Computed values

[HSE] ordered In0.75Ga0.25Te, sheet: theoretical lowest direct bandgap = 1.980 eV
[GGA-PBEsol] InGa2AsSb2 (I-4m2), +0.5% uniaxial strain along [100]: atomic volume = 28.4 A^3/atom
[GGA-PBE] wurtzite GaSb (P63mc), -1.5% uniaxial strain along [0001]: atomic volume = 29.7 A^3/atom
[PET-OMat-S (machine-learned potential)] tetragonal WO3 (P4/ncc) (remark: doubtful): ΔE relative to P1 = -50.27 meV atom⁻¹